monoclinic SrCa2LaIr (#10); WC; density of states within about 0.4 eV of the Fermi level 0.757 states/eV per atom
monoclinic La3Al2Ge4 (#12); DFT (LDA); density of states within about 0.4 eV of the Fermi level 0.515 states/eV per atom
orthorhombic ZrInSb2 (#38); DFT (LDA); density of states within about 0.4 eV of the Fermi level 0.372 states/eV per atom
fluorite-type PtSn2 (#225); rev-vdW-DF2; density of states within about 0.4 eV of the Fermi level 0.361 states/eV per atom
tetragonal TiNb2Ru6Al3 (#139), neutral Ru-on-Nb antisite defect (Ru_Nb), 24-atom cell; DFT-r2SCAN; density of states within about 0.4 eV of the Fermi level 0.485 states/eV per atom
orthorhombic MoReS2Te2 (#44), neutral Te-on-S antisite defect (Te_S) (next to 2 Mo and 1 Re), 24-atom cell; DFT-PBEsol; density of states within about 0.4 eV of the Fermi level 0.426 states/eV per atom
AlB2-type titanium diboride, Re incorporated on the Ti sublattice (Re_Ti), 1 in 8; DFT-PBEsol; density of states within about 0.4 eV of the Fermi level 0.244 states/eV per atom
ScPtPdIn (F-43m), Ge substituting for In, 1 in 8; DFT-r2SCAN; density of states within about 0.4 eV of the Fermi level 0.454 states/eV per atom
monoclinic Ge4Sn (#12); DFT (LDA); density of states within about 0.4 eV of the Fermi level 0.066 states/eV per atom
rhombohedral Ru2IrCo2 (#160), Au incorporated on the Co sublattice (Au_Co) (next to 6 Co and 6 Ru), 7.14% Au; DFT-r2SCAN; density of states within about 0.4 eV of the Fermi level 1.069 states/eV per atom; spin polarisation near the Fermi level -16.49 %; net spin moment of the cell 31.51 μB; largest spin moment on one atom 2.021 μB
monoclinic HfIrNi (#11); DFT-HSE06; density of states within about 0.4 eV of the Fermi level 0.515 states/eV per atom
monoclinic TiNbWAl9 (#8); r²SCAN+SOC; density of states within about 0.4 eV of the Fermi level 0.216 states/eV per atom
tetragonal Nb7Mo (#139); DFT-HSE06; density of states within about 0.4 eV of the Fermi level 1.074 states/eV per atom
NbMoSeTe3 (P3m1), Sb substituting for Nb, 1 in 4; rVV10; density of states within about 0.4 eV of the Fermi level 0.395 states/eV per atom; net spin moment of the cell 0.000 μB; largest spin moment on one atom 0.000 μB
rhombohedral Zr4C2NO (#166), neutral H interstitial (H_i), 32-atom cell; DFT-HSE06; density of states within about 0.4 eV of the Fermi level 0.247 states/eV per atom
monoclinic Y3Fe2Ge7 (#10), Sb incorporated on the Ge sublattice (Sb_Ge) (site 4 of 4), 1 in 14; DFT-r2SCAN (remark: doubtful: the average over energy may be far from the value at the Fermi level itself, and can even change the other way); density of states within about 0.4 eV of the Fermi level 0.543 states/eV per atom
triclinic Sc6Si2Te3Se (#2), neutral Se-on-Te antisite defect (Se_Te) (site 1 of 2), 36-atom cell; DFT-HSE06; density of states within about 0.4 eV of the Fermi level 0.299 states/eV per atom
tetragonal Co2Al3 (#139), Mn incorporated on the Co sublattice (Mn_Co), 1 in 10; DFT (LDA); density of states within about 0.4 eV of the Fermi level 0.622 states/eV per atom; spin polarisation near the Fermi level -5.38 %; net spin moment of the cell 3.816 μB; largest spin moment on one atom 0.491 μB
hexagonal Nb2WAlC2 (#186), In incorporated on the Al sublattice (In_Al), 1 in 8; DFT-r2SCAN; density of states within about 0.4 eV of the Fermi level 0.381 states/eV per atom
FeSi2 (P4/mmm), Pt substituting for Si, 6.25% Pt; r²SCAN+SOC; density of states within about 0.4 eV of the Fermi level 0.300 states/eV per atom
rhombohedral HfZr2Ti4N7 (#160), Pb incorporated on the Ti sublattice (Pb_Ti) (site 1 of 4), 25% Pb; MGGAC; density of states within about 0.4 eV of the Fermi level 0.269 states/eV per atom
B11 TiAg; mBEEF; density of states within about 0.4 eV of the Fermi level 0.525 states/eV per atom
SrMgPd5P2 (P4/mmm), neutral Mg-on-Sr antisite, 36-atom cell; DFT-HSE06; density of states within about 0.4 eV of the Fermi level 0.216 states/eV per atom
tetragonal ZrAg2In (#99); DFT-r2SCAN; density of states within about 0.4 eV of the Fermi level 0.560 states/eV per atom
rhombohedral TaTiV3Cu (#160); DFT-r2SCAN; density of states within about 0.4 eV of the Fermi level 1.113 states/eV per atom; energy of mixing from Ti2V3Cu and Ta2V3Cu in the R-3m structure 4.809 meV/atom
orthorhombic Ba2AuZn3 (#69); DFT-r2SCAN; density of states within about 0.4 eV of the Fermi level 0.668 states/eV per atom
hexagonal Y5Ir3 (#193), Ta incorporated on the Y sublattice (Ta_Y) (14-fold site), 1 in 20; r²SCAN+SOC; density of states within about 0.4 eV of the Fermi level 0.710 states/eV per atom
monoclinic Cu2Pd8Pt (#12); AM05; density of states within about 0.4 eV of the Fermi level 1.404 states/eV per atom
Ta2Se (P4/nmm), Zn substituting for Ta (14-fold site), 1 in 16; DFT-r2SCAN; density of states within about 0.4 eV of the Fermi level 0.513 states/eV per atom
rhombohedral Sc8SiAs3Te4 (#166), I incorporated on the Te sublattice (I_Te) (site 1 of 2), 1 in 8; DFT-PBEsol; density of states within about 0.4 eV of the Fermi level 0.423 states/eV per atom
orthorhombic Y6PdCu5 (#65); DFT-PBEsol; density of states within about 0.4 eV of the Fermi level 0.700 states/eV per atom; shear modulus (Hill average) 35.27 GPa; Young's modulus (Hill average) 92.43 GPa; Poisson's ratio (Hill average) 0.310; longitudinal speed of sound in a polycrystal 4.423 km/s; transverse speed of sound in a polycrystal 2.320 km/s
T′-lanthanum cuprate (#139); vdW-DF2 (remark: doubtful: a missing or small moment may come from starting with too little spin, or none); density of states within about 0.4 eV of the Fermi level 0.314 states/eV per atom